Computed values

Within r²SCAN, NbCoAs in Pnma is found to have a ρ of 9.01 g/cm3, an E_compound − E_competing phases of 32 meV per atom, an atomisation energy per atom of 5.17 eV/atom and a density of states at the Fermi level of 0.40 per eV per atom.